HSE06 hybrid DFT predicts that Rb2CdGeS4 in I-4 has a volume of 29.1 A^3/atom. DFT-LDA predicts that IrGeTe4 in P-1 has a volume of 25.0 A^3/atom. SCAN+rVV10 predicts that gamma'-MoC in P63/mmc (at 12 GPa) has a volume of 10.0 A^3/atom. DFT-LDA gives CaMg2Te3 in Immm (remark: doubtful: it includes the strain energy of another functional's geometry) an E_form of -1.10 eV per atom. HSE06 hybrid DFT predicts that MgCu4Sn in F-43m (-1% biaxial strain in the (001) plane) has an electronic density of states near the Fermi level (within about 0.2 eV) of 0.121 states/eV per atom, an E(ε) − E(0) of 1.594 meV per atom and a mean biaxial stress (tension positive) of -1.868 GPa. vdW-DF2 gives Ba2InBiO6 in Fm-3m (remark: without LO-TO splitting) a highest Γ-point phonon frequency of 597 cm^-1. HSE06 hybrid DFT predicts that CaLa2Zn in P4/mmm (-0.8% biaxial strain in the (100) plane) has a calculated electronic band gap of 0.00 eV. TPSS predicts that CsCuCdSe2 in Cmme has an orientationally averaged effective hole mass (harmonic average) of 1.139 m_e. GLLB-SC predicts that Ba2TeCl2 in P-3m1 has a calculated electronic band gap of 5.38 eV. DFT (PBEsol) predicts that CsInBr3 in Imm2 ((001) plane strained biaxially by -4.5%) has a lowest zone-center optical phonon frequency (negative if imaginary) of 17.36 cm^-1, a mean high-frequency relative permittivity of 3.242 and a zero-frequency electronic refractive index (directional average) of 1.800. LAK gives BaCaLa2Ir in P4/mmm an electronic density of states near the Fermi level (within about 0.2 eV) of 0.686 states/eV per atom. WC predicts that LaZn2Al2 in I4/mmm has an electronic density of states near the Fermi level (within about 0.2 eV) of 0.297 states/eV per atom. rSCAN gives Hf2TiSi6 in C222 an electronic density of states near the Fermi level (within about 0.2 eV) of 0.368 states/eV per atom. r2SCAN meta-GGA predicts that antiperovskite La3InO in Pm-3m has an electron-phonon mass enhancement parameter λ of 0.317 and an electronic MFP λe (T = 300 K) of 7.939 nm. r2SCAN meta-GGA gives Sr2HfAlO6 in Fm-3m an electronic density of states near the Fermi level (within about 0.2 eV) of 0.453 states/eV per atom, a shear modulus (VRH average) of 97.87 GPa, a modulus of elasticity (Hill average) of 246.8 GPa, an elastic constant C11 of 311.3 GPa, an elastic constant C12 of 102.6 GPa and an elastic constant C44 of 93.77 GPa. HSE06 hybrid DFT predicts that cadmium tin nitride (CdSnN2) in I-42d has a calculated electronic band gap of 0.65 eV. DFT (PBEsol) gives WSi3C4 in Amm2 (-1.5% biaxial strain in the (001) plane) a volume of 10.9 A^3/atom. PET-OMat-S (machine-learned potential) predicts that Rb2PdTeSe in Imm2 (remark: without LO-TO splitting) has a highest Γ-point phonon frequency of 206 cm^-1. DFT-LDA predicts that LiTlO in R-3m has an electron effective mass m* of 0.47 m_e. HSE06 hybrid DFT predicts that Hg5Cu in P4/mmm has an electronic density of states near the Fermi level (within about 0.2 eV) of 0.297 states/eV per atom. DFT (PBEsol) gives ordered Sn0.5Ge0.5 in P-3m1 (at 4 GPa) an electronic density of states near the Fermi level (within about 0.2 eV) of 0.240 states/eV per atom, an avg. Fermi velocity vF of 5.009 10⁵ m/s, a Drude plasma energy ħω_p averaged over directions of 2.893 eV, an ab-plane unscreened plasma frequency of 3.166 eV, an intraband plasma frequency ωp (E ∥ c) of 2.249 eV and an orientationally averaged ρλ figure of merit of 36.63 10⁻¹⁶ Ω m². DFT (PBEsol) gives Ga5N3PAs in Imm2 a volume of 14.8 A^3/atom. DFT (PBEsol) predicts that Ag2CuAsSe4 in I-4 has a volume of 23.6 A^3/atom. mBEEF predicts that VTaNbIr in F-43m has an E_form of -0.42 eV per atom. r2SCAN meta-GGA gives HfTi2C3 in P3m1 a density ρ of 6.584 g/cm3, an average nearest-neighbor distance of 2.110 Å, a lattice parameter along the a axis of 3.696 Å, a lattice parameter c of 13.23 Å and a ⟨dNN⟩ (Ti site, 4-fold coordination) of 2.126 Å. DFT-LDA predicts that Y2S2Se in Immm (+2.25% shear strain between [010] and [100]) has a calculated lowest direct band-gap energy E_dir of 1.997 eV. r2SCAN meta-GGA gives Si3GeSn2 in I-4m2 a volume of 25.2 A^3/atom. HSE06 hybrid DFT predicts that NiZn2Si in I4/mmm has an E_form of -0.03 eV per atom. SevenNet-0 (machine-learned potential) gives MnRh2Ga in Fm-3m an E_form of -0.53 eV per atom. r2SCAN meta-GGA predicts that Hg2SnTe2Se2 in P2 (at 6 GPa) has a lowest zone-center optical phonon frequency (negative if imaginary) of 19.83 cm^-1. DFT (PBEsol) gives Sr2PbSnO6 in P21/c (at 8 GPa) (remark: without LO-TO splitting) a highest Γ-point phonon frequency of 699 cm^-1. r2SCAN meta-GGA predicts that LiBaN in P42/mmc has an E_form of -0.54 eV per atom.